DFT results

S$_{2}$O$_{4}$Cl$_{2}$ (#1) by rev-vdW-DF2 => mass per unit volume 2.07 g/cm3, formation energy with respect to competing phases 36 meV per atom
rubidium tetrafluoroaluminate (#63) by r2SCAN+rVV10 => mass per unit volume 3.58 g/cm3, formation energy with respect to competing phases 30 meV per atom, E$_{coh}$ 5.02 eV per atom
NaSmSe$_{2}$ (#166) by DFT-PBE => mass per unit volume 5.07 g/cm3
MgTi$_{4}$Pd$_{4}$Al (#123) by DFT (r2SCAN) => mass per unit volume 7.14 g/cm3, E$_{coh}$ 4.65 eV per atom, N(E$_{F}$) 0.609 per eV per atom
LiFe$_{2}$F$_{6}$ (#5) by DFT (r2SCAN) => mass per unit volume 3.86 g/cm3, formation energy with respect to competing phases 30 meV per atom, E$_{coh}$ 4.48 eV per atom, N(E$_{F}$) 0.16 per eV per atom
Sr$_{3}$Fe$_{3}$O$_{8}$ (#65) by DFT (r2SCAN) => mass per unit volume 5.45 g/cm3, formation energy with respect to competing phases 24 meV per atom, E$_{coh}$ 5.34 eV per atom, N(E$_{F}$) 0.11 per eV per atom
ordered CoTe$_{0.75}$Se$_{0.25}$ (#25) by r2SCAN+rVV10 => mass per unit volume 8.23 g/cm3, formation energy with respect to competing phases 98 meV per atom, E$_{coh}$ 3.86 eV per atom, N(E$_{F}$) 0.55 per eV per atom
NaMo2F7 (Fm-3m) by r2SCAN+U => mass per unit volume 4.19 g/cm3, formation energy with respect to competing phases 360 meV per atom
WOs$_{2}$Be (#225) by DFT (r2SCAN) => mass per unit volume 17.66 g/cm3, E$_{coh}$ 7.10 eV per atom, N(E$_{F}$) 0.117 per eV per atom
BiU$_{2}$N$_{2}$ (#139) by r2SCAN+rVV10 => mass per unit volume 12.35 g/cm3, formation energy with respect to competing phases -131 meV per atom, E$_{coh}$ 6.25 eV per atom, N(E$_{F}$) 0.52 per eV per atom
NbTcCl$_{6}$ (#5) by r2SCAN+rVV10 => mass per unit volume 3.80 g/cm3, formation energy with respect to competing phases 16 meV per atom, E$_{coh}$ 3.99 eV per atom
CrO (R-3m) by DFT (r2SCAN) => mass per unit volume 4.99 g/cm3, formation energy with respect to competing phases 111 meV per atom, E$_{coh}$ 5.08 eV per atom, N(E$_{F}$) 0.02 per eV per atom
SrBiO3 (P21/c) by DFT-PBE => mass per unit volume 7.17 g/cm3, formation energy with respect to competing phases -10 meV per atom, E$_{coh}$ 4.52 eV per atom
MgNiH$_{2}$ (#123) by DFT (r2SCAN) => mass per unit volume 4.19 g/cm3, formation energy with respect to competing phases 58 meV per atom, E$_{coh}$ 2.96 eV per atom, N(E$_{F}$) 0.17 per eV per atom
Li$_{2}$Pd$_{2}$Sn (#160) by DFT (r2SCAN) => mass per unit volume 7.52 g/cm3, E$_{coh}$ 3.50 eV per atom, N(E$_{F}$) 0.302 per eV per atom
huntite-type lanthanum ferroborate by r2SCAN+U => mass per unit volume 4.36 g/cm3, formation energy with respect to competing phases 15 meV per atom